DFT results

Task: estimate the r²SCAN result for the (100) facet of Ag2PdSnF8 in P-1 (terminated by Ag over F, from the bulk band edges).
Answer: ionization energy 6.71 eV

Task: estimate the r²SCAN result for the (111) surface of La3Si6N11 in P4bm (ending in half a plane of N over La, from the bulk band edges).
Answer: ionization energy 5.64 eV

Q: What does r²SCAN give for the (201) facet of C-type lanthanum(III) oxide (terminated by O (out of 3 O) over La, La, 2 O, 2 O (out of 3 O) and O, from the bulk band edges)?
A: The ionization energy is 4.59 eV.

Task: estimate the HSE result for the (010) facet of NaUP3O11 in P2_1/c (terminated by NaO over 2 O, from the bulk band edges).
Answer: ionization energy 8.58 eV

Q: What does r²SCAN give for the (100) surface of Sr6GeO8 in Fm-3m (ending in Sr2GeO4 over O, from the bulk band edges)?
A: The ionization energy is 4.10 eV.

Q: What does r²SCAN give for the (010) facet of strontium orthoplumbate (Sr2PbO4) in Pbam (terminated by O over Pb, from the bulk band edges)?
A: The ionization energy is 6.66 eV.

Task: estimate the HSE result for the (211) facet of Mg4P6N12Se in I-43m (terminated by half a layer of N over N, from the bulk band edges).
Answer: ionization energy 7.13 eV

Q: What does r2SCAN+rVV10 give for the (001) facet of In2TeS2 in I4_1md (terminated by half a layer of In over Te, from the bulk band edges)?
A: The ionization energy is 5.54 eV.

Q: What does HSE give for the (100) facet of Ba3TiO5 in I4/mcm (terminated by Ba over 2 O, from the bulk band edges)?
A: The ionization energy is 2.64 eV.

Q: What does HSE give for the (001) facet of chromous orthosilicate (Cr2SiO4) in Fddd (terminated by 2 O over Cr2Si, from the bulk band edges)?
A: The ionization energy is 6.36 eV.

Task: estimate the HSE result for the (111) surface of Ru2TiSi in Fm-3m (ending in Ru over Si, from the bulk band edges).
Answer: ionization energy 3.87 eV

Q: What does HSE give for the (010) facet of Ba8Ni6N7 in C2/c (terminated by 2 Ba over 2 N, from the bulk band edges)?
A: The ionization energy is 2.69 eV.

Q: What does HSE give for the (11-20) facet of Cd4Te3Se in R3m (terminated by Cd4Te3Se over Cd4Te3Se, from the bulk band edges)?
A: The ionization energy is 5.71 eV.

Task: estimate the HSE result for the (010) facet of Ag(NH3)Br in P2_1/m (terminated by H over AgNHBr, from the bulk band edges).
Answer: ionization energy 6.08 eV

Task: estimate the HSE result for the (110) facet of Hf3SiO8 in P-43m (terminated by HfSiO4 over 2 O, from the bulk band edges).
Answer: ionization energy 7.84 eV

Task: estimate the HSE result for the (110) facet of body-centered tetragonal niobium(IV) oxide in I4_1/a (terminated by O over O and Nb, from the bulk band edges).
Answer: ionization energy 5.67 eV

Task: estimate the r²SCAN result for the (110) facet of SrCa3IrO6 in C2 (terminated by O over 2 Ca, O and Ca, from the bulk band edges).
Answer: ionization energy 2.85 eV

Task: estimate the r2SCAN+rVV10 result for the (100) facet of copper dithiocyanate (Cu(SCN)2) in P-1 (terminated by S over C, from the bulk band edges).
Answer: ionization energy 6.44 eV

Task: estimate the HSE result for the (0001) facet of Tl2Pb(SeO4)2 in R-3m (terminated by Tl over 3 O, from the bulk band edges).
Answer: ionization energy 6.53 eV

Q: What does HSE give for the (001) facet of tetragonal scheelite bismuth orthovanadate in I4_1/a (terminated by 2 O over BiV, from the bulk band edges)?
A: The ionization energy is 7.92 eV.

Task: estimate the HSE result for the (100) surface of Sr2CoNbO6 in Fm-3m (ending in CoNbO4 over Sr2O2, from the bulk band edges).
Answer: ionization energy 7.10 eV

Task: estimate the HSE result for the (10-3) facet of LaErS3 in P2_1/m (terminated by S over Er, ErS, LaS and S, from the bulk band edges) (remark: 4f levels left out).
Answer: ionization energy 5.86 eV

Q: What does HSE give for the (010) facet of β-NaFeO2-type magnesium silicon nitride (terminated by N over MgSi, from the bulk band edges)?
A: The ionization energy is 6.40 eV.

Task: estimate the r2SCAN+rVV10 result for the (100) facet of Mg3HgSe4 in P-43m (terminated by Mg (out of MgHg) over 2 Se, from the bulk band edges).
Answer: ionization energy 5.86 eV